## InAlSb2 (Pna21)
HSE06 results
calculated bandgap: 1.2 eV